The tellurium-vacancy pair ($\mathrm{Te_{As}}$–$\mathrm{Vac_{As}}$) in zinc-blende GaAs (charge +2) was studied in DFT (r2SCAN), where its Bader charge on a single Ga atom at 4.5 Å from the defect centre equals 0.65 e, its average net Bader charge of 2 arsenic atoms at a distance of 5.2 Å from the defect centre equals -0.65 e, its Bader charge on a single As atom at 5.3 Å from the defect centre equals -0.65 e and its Bader charge on a single As atom at 5.7 Å from the defect centre equals -0.64 e.
Within LAK on r2SCAN geometries, an O atom (bonded to 3 In; 3.09 Å from the defect) at interstitial H (charge -1; as H on metal; nearest metals Zn at 1.7 Å, In at 2.2 Å, In at 2.4 Å, Zn at 3.1 Å and In at 3.1 Å) in amorphous ternary oxide containing indium and zinc in a mole ratio of 5 to 1 (remark: such values missed their lab check; a learned potential made the glass; usually not the lowest form at this charge; includes a lasting rearrangement of the glass) is found to have a ¹⁷O QCC (C_Q) of 4.18 MHz.
A Zn atom (bonded to 4 O; to 5 O without the defect; 3.90 Å from the defect) at interstitial H (charge -1; as a hydroxyl; nearest metals In at 2.4 Å, In at 2.5 Å, Zn at 2.6 Å, Zn at 2.8 Å and In at 3.0 Å) in amorphous ternary oxide containing indium and zinc in a mole ratio of 1 to 3 was studied in DFT (r2SCAN) (remark: such values missed their lab check; a learned potential made the glass; it may ionize in a larger cell; metals trap two of the electrons, and in HSE06 such forms are almost never as stable as charge +1), where its ⁶⁷Zn NQCC (C_Q) equals 30.9 MHz and its electric field gradient asymmetry parameter equals 0.27.
Within DFT (r2SCAN), β-Ga$_2$O$_3$ (C2/m) with substitutional Se_Ga at a concentration of 1.6×10²¹ cm⁻³ (4.17% of Ga sites) (periodic array of neutral dopants, site beside 4 O, at the undoped r2SCAN lattice, site symmetry m, no spin-orbit coupling) (remark: not checked against measurements) is found to have a calculated undoped host band gap of 2.964 eV.
a single nitrogen atom adsorbed on a suspended WSi$_2$N$_4$ monolayer was studied in hybrid DFT (HSE06), where its thermodynamically stable charge state with the Fermi level at mid-gap equals -1 e, its highest stable charge state equals 0.00 e and its minimum stable defect charge q$_{min}$ equals -1 e.
A surface Al atom (bonded to 6 Al, and to Cl of the adsorbate; 0.3 Å above the adsorbate-free surface's top heavy atom) beside the adsorbed product of the step SiH2Cl* → SiH2* + Cl* (earlier: SiH2Cl2 dissociates at its bond to Cl) on clean Al(111) (coverage 0.91 per nm²) was studied in r2SCAN+rVV10 (remark: the product may have lower forms), where its shortest Al–Al bond equals 2.77 Å, its upper end of the Al–Al bond-length range equals 2.92 Å and its Al–Cl bond length to the adsorbate equals 2.19 Å.
Within DD-r2SCAN, a substitutional sulfur atom ($\mathrm{S_{Ge}}$) in Ge-I (in its lowest form at each charge) is found to have an isotropic elastic dipole in charge state +1 with the Fermi level at the VBM (positive for lattice expansion) of 2.7 eV.
The reaction HF(g) → HF(surface, split or whole) on NH$_2$/NH$_3$-terminated GaN(0001) (3:1, one ligand on every top Ga) after HF adsorption at 5.7 nm⁻² (1.05 nm² cell) was studied in r2SCAN+rVV10 (remark: not checked against measurements; the polar slab has an unscreened field), where its mean reaction energy between zero coverage and this coverage equals -1.43 eV and its interval-averaged reaction energy (coverage from 3.8/nm² to the current coverage) equals -1.38 eV.
Within HSE06 ΔSCF on r2SCAN+rVV10 geometries, a surface Hf atom (bonded to 6 O, and to F of the adsorbate; 1.1 Å below the adsorbate-free surface's top heavy atom) beside intact adsorbed HF on hydroxylated monoclinic HfO2(001), with 7.6 bridging OH per nm² (coverage 0.95 per nm²) (remark: its lab check passed, but had no case like this; its calibration, in a metal, may not carry over; at best metastable, as a reacted form is lower; less sure for a transition metal in a compound) is found to have a Hf 4f7/2 binding energy (referenced to the vacuum level of the adsorbate-free surface, calibrated to one measured line) of 21.63 eV.
Within r2SCAN+rVV10 on rev-vdW-DF2 geometries, an ordered monolayer of the thiol C6H6S (R-SH → RS* + ½ H2, R = phenyl) on clean W(110) (remark: this kind of calculation missed its lab check; at one density or more, a ring has leant over, and binds through its carbons) is found to have an energetically most favorable coverage on a per-molecule basis (out of 3.54, 4.04 and 4.72) of 4.04 molecules/nm².
the gas-phase dissociative electron attachment e⁻ + TeCl(OtBu) → TeCl⁻ + OtBu was studied in ωB97M-V//ωB97X-D3(BJ) (remark: not checked against measurements), where its thermochemical reaction threshold ΔE(0 K) equals -0.03 eV.
A C atom (bonded to H and 2 C; one of 3 alike) of intact adsorbed MgCp2 on a-Al$_2$O$_3$ (7.2 F/nm²) (coverage 0.90 per nm²) was studied in HSE06 ΔSCF on r2SCAN+rVV10 geometries (remark: not checked against measurements; one small patch, and a learned potential made the glass; the surface is metastable, as it has a lower form; partly dissociated, with a bond stretched by over 18%; a bond of the surface opens), where its C 1s XPS chemical shift vs. C bonded to H, 2 C and Mg in gaseous Cp2Mg equals 0.81 eV.
Within HSE06 on r2SCAN geometries, InAs:Hg (F-43m, N_Hg = 5.6×10²⁰ cm⁻³, 3.12% of In sites) (periodic array of neutral dopants, at the undoped r2SCAN+rVV10 lattice, no spin-orbit coupling) (remark: not checked against measurements) is found to have a hole–dopant scattering potential (rms matrix element × cell volume) for states 0.52 Å⁻¹ apart and 0.24 eV from the band edge of 79 eV Å³.
The aluminum-hafnium pair ($\mathrm{Al_{Y}}$–$\mathrm{Hf_{Y}}$) in cubic Y$_2$O$_3$ (Ia$\bar{3}$, No. 206) (charge +1, on the Y site with 6 O at 2.25 to 2.33 Å and the Y site with 6 O at 2.28 Å, atom: O with 1 Hf at 2.05 Å and 2 Y at 2.21 to 2.26 Å, 2.0 Å from the defect) was studied in HSE06 ΔSCF on r2SCAN geometries (remark: such values missed their lab check), where its E$_B$(O 1s) − E$_B$(O 1s, perfect crystal) equals 0.06 eV.
A C atom (in a molecule with no bond to the surface; bonded to 3 H and N; one of 4 alike) of intact adsorbed Mo(NtBu)2(NMe2)2 on silanol-terminated SiO$_2$ (α-cristobalite, (101) face) with 4.9 single ≡Si–OH sites per nm² (coverage 0.61 per nm²) was studied in r2SCAN+rVV10, where its shortest C–H bond length equals 1.09 Å, its distance from C to its farthest bonded H neighbor equals 1.10 Å, its carbon–nitrogen bond length equals 1.46 Å and its z − z(top heavy atom of the adsorbate-free surface) equals 2.3 Å.
Within rev-vdW-DF2, an ordered monolayer of the thiol C6H6S (R-SH → RS* + ½ H2, R = phenyl) on bare Ti(0001) (remark: not checked against measurements; r2SCAN+rVV10's magnetism here may be an artefact; a small difference, which magnifies errors; at one density or more, a ring has leant over, and binds through its carbons; at one density or more, a packing with broken molecules is lower, so the layer may not last; at one density or more, without spin, though the layer may be magnetic) is found to have a differential reaction energy per molecule from 3.37 to 3.85 molecules/nm² (negative = favorable) of -7.5 eV.
the reaction HCOOH* → HCO* + OH* on Ru(10-15) precovered with 1.2 dmbd per nm² (1.69 nm² cell, dmbd: 2,3-dimethylbutadiene) was studied in rev-vdW-DF2 (remark: this method missed its lab check on clean surfaces' barriers), where its reverse barrier height, E$_b$,rev, from products at infinite separation on the surface equals 1.56 eV.
Br on O's site in alpha-quartz GeO2 (P3121) (with the pure elements as reservoirs) was studied in hybrid DFT (HSE06) (remark: not checked against measurements), where its formation energy with the Fermi level at midgap equals 2.66 eV, its equilibrium charge state for a mid-gap Fermi level equals 1 e, its charge-state +3 formation energy (E$_F$ at the VB maximum) equals -1.52 eV, its charge-state +1 formation energy (E$_F$ at the VB maximum) equals -0.14 eV and its charge-state -1 formation energy (E$_F$ at the VB maximum) equals 9.46 eV.
An O atom (bonded to 3 Ga; 3.23 Å from the defect) at an O vacancy holding one H (charge +1; as H on metal; the missing O was bonded to 1 In and 2 Ga; nearest metals Ga at 1.7 Å, In at 2.2 Å, Ga at 2.8 Å, Ga at 3.0 Å and Ga at 3.3 Å) in amorphous In-Ga oxide (In:Ga = 1:5) was studied in HSE06 on r2SCAN geometries (remark: such values missed their lab check; a learned potential made the glass; includes a lasting rearrangement of the glass), where its ¹⁷O QCC (C_Q) equals 6.30 MHz.
Si dangling bond with two Si and one O back bonds near the Si(001)/HfO$_2$ interface (0.4 Å into the Si from interface 1, the upper (001) face of Si against HfO2, total charge 0, reaction: Si-H + H2O → Si-OH + H2) was studied in hybrid DFT (HSE06) (remark: one path at one site in one model; the reactants have a lower arrangement; the start differs between HSE06 and r2SCAN; not checked against measurements), where its forward barrier height equals 1.57 eV and its reaction energy, ΔE equals -0.49 eV.
the reaction dmap* + HI* → Hdmap* + I* on Cu(111) (Hdmap: 1-dimethylamino-2-propanol, dmap: 1-dimethylamino-2-propoxide) was studied in rev-vdW-DF2 (remark: not checked against measurements), where its ΔE of reaction with adsorbates at infinite separation equals -1.30 eV.
Within DFT (PBEsol), the band of the symmetric Ge-Si stretch of SiH2 bonded to two Ge (one mode per cell) at the reacting site before the step SiH2* → SiH* + H* (bridging neighbouring atoms of two dimers in one row (Ge and Ge)) on otherwise clean Si(001)-2×1, with its top layer of Ge (2.4 nm² cell) (remark: not checked against measurements; less sure, as it couples to atoms that were held) is found to have an IR intensity per cell with the field normal to the surface of 0.1 km/mol.
Within DFT (r2SCAN), wz-AlN with a cation-site Fe concentration of 25% (stress-free, one quasi-random Al36Fe12N48 cell, single domain) (remark: not checked against measurements; an electronic state is unsure) is found to have a 33 component of the piezoelectric stress tensor e of 1.32 C m⁻², a 31 component of the piezoelectric stress tensor e of -0.51 C m⁻², a 15 component of the piezoelectric stress tensor e of -0.22 C m⁻² and a piezoelectric modulus e$_{31}$,f of a laterally clamped film of -0.98 C m⁻².
Within DFT (r2SCAN), Zn$_2$SnO$_4$ (P$_{4122}$), with 12.5% of Zn replaced by W (3.1 × 10^21 cm^-3) (periodic array of neutral dopants, site beside 6 O, at the undoped r2SCAN lattice, site symmetry 2, no spin-orbit coupling) (remark: the same calculation in HSE06 missed its lab check) is found to have a BM shift (undoped host, RBA, same electron density n) of 1.912 eV, an optical effective mass for the same electron doping modeled by a rigid Fermi-level shift in the undoped host of 0.591 m_0 and an unscreened Drude plasma frequency of the pure host with equivalent rigid-band electron doping of 2.68 eV.